DFT results

crystal & symmetry & system & functional & remark & result & experiment \\
\hline
RhNiF$_{6}$ & R$\bar{3}$, no. 148 & - & hybrid DFT (HSE06) & doubtful & calculated band gap 1.86 eV & - \\
LiTaO2 & P63/mmc & - & SevenNet-0+D3(BJ) (machine-learned potential) & - & energy of formation -2.42 eV per atom & - \\
kyanite (Al$_{2}$SiO$_{5}$) & P$\bar{1}$, no. 2 & - & hybrid DFT (HSE06) & - & calculated smallest direct gap 7.839 eV & band gap = 9.4 eV (kyanite, 300 K, normal-incidence specular reflectance) \\
Co$_{6}$Ta$_{7}$ & R$\bar{3}$m, no. 166 & P = 3 GPa & DFT (r2SCAN) & - & density of states within about 0.4 eV of the Fermi level 0.958 states/eV per atom & - \\
Cu6In2SnSb & P-6m2 & - & PET-OMat-S (machine-learned potential) & - & shear modulus (Hill average) 16.38 GPa; Young's modulus (Hill average) 46.02 GPa; elastic constant C11 109.8 GPa; elastic constant C12 92.18 GPa; elastic constant C13 45.65 GPa; elastic constant C33 138.2 GPa & - \\
Pb$_{5}$Ba$_{3}$O$_{8}$ & I4mm, no. 107 & - & DFT-LDA & doubtful: it relaxed to a cell whose proportions differ from the given one's by over 8% & hole mass (harmonic mean over directions) 3.219 m_e & - \\
In$_{3}$Y$_{6}$O$_{2}$ & I4/mmm, no. 139 & +1.6% equibiaxial strain in (001) & DFT (r2SCAN) & - & lattice constant a 4.762 Å; lattice constant c 24.32 Å; density 5.481 g/cm³; mean distance to the nearest neighbour 2.578 Å; shortest distance from In to its first shell of neighbours 3.140 Å; longest distance from In to its first shell of neighbours 3.819 Å & - \\
Cr5Ir & P4/mmm & at 2 GPa & PBEsol+SOC & doubtful & largest spin moment on one atom 0.346 μB & - \\
CuPtCr$_{2}$ & P4/mmm, no. 123 & - & HSE12 & - & calculated band gap 0.00 eV & - \\
Nb6Fe7 & R-3m & at 4 GPa & DFT (PBEsol) & - & lattice constant a 4.774 Å; lattice constant c 26.16 Å; density 9.151 g/cm³; mean distance to the nearest neighbour 2.511 Å; shortest distance from Nb to its first shell of neighbours 2.586 Å; longest distance from Nb to its first shell of neighbours 3.051 Å & - \\
ordered CdAl$_{1.5}$Ga$_{0.5}$S$_{4}$ & C2, no. 5 & - & PET-MAD-S 1.6 (machine-learned potential) & - & shear modulus (Hill average) 23.69 GPa; Young's modulus (Hill average) 60.20 GPa; Poisson's ratio (Hill average) 0.271; longitudinal speed of sound in a polycrystal 4.785 km/s; transverse speed of sound in a polycrystal 2.683 km/s; elastic Debye temperature 313.6 K & - \\
ScSeF & C2/m, no. 12 & in the InSeF lattice & SevenNet-0+D3(BJ) (machine-learned potential) & - & shear modulus (Hill average) 14.12 GPa; Young's modulus (Hill average) 36.73 GPa; Poisson's ratio (Hill average) 0.301 & - \\